PBE+U gives Mg2GdCu9 (P63/mmc) a cell volume per atom of 15 Å3/atom.